Simulation summary

When hexagonal SrAgZn [P-6m2, hexagonal] is calculated with r²SCAN, the ε′(633 nm) is -11 and the imaginary part of the dielectric function at 633 nm is 9.9.
We ran r²SCAN+U shifted to the HSE06 gap on triclinic CaMn2(P2O7)2 [P1, triclinic] and found that its energy at which direct absorption first reaches 1 per micrometre is 3.59 eV, its computed excess of the optical onset over the energy gap is 0.39 eV, its energy at which direct absorption first reaches 10 per micrometre is 4.30 eV, its optical absorption coefficient for vertical transitions at a wavelength of 589 nm is 0.00 per μm and its ideal solar cell efficiency for a 0.5 μm thick absorber with direct absorption only is 1.0 %.
When TiFeNi2 [P4/mmm] is calculated with r²SCAN, the average Bader volume per Ti atom is 9.1 Å³, the average Bader volume per Fe atom is 12.2 Å³ and the average Bader volume per Ni atom is 12.9 Å³.
When monoclinic PdF4 [P2/c, monoclinic] is calculated with HSE, the computed Eg is 3.1 eV.
We ran r²SCAN on Li3CuS2 [Ibam] and found that its splitting of the top two valence bands is 0.36 eV.
We ran r²SCAN+rVV10 on hexagonal W3Se4S2 [P-6m2, hexagonal] and found that its splitting of the top two valence bands is 0.14 eV.
We ran r²SCAN on YBi3Mo2O12 [C2/c] and found that its computed minimum direct band gap is 3.19 eV and its computed Eg (with SOC) is 3.02 eV.
We ran r²SCAN+rVV10 on triclinic C10H12ClCuNO4 [P-1, triclinic] and found that its number of 2p electrons per carbon atom in filled states is 2.6, its occupied C 2p band center relative to the valence band maximum is -5.53 eV, its number of 2p electrons per oxygen atom in filled states is 4.7, its occupied O 2p band center relative to the valence band maximum is -4.16 eV, its number of 3p electrons per chlorine atom in filled states is 5.1 and its occupied Cl 3p band center relative to the valence band maximum is -3.17 eV.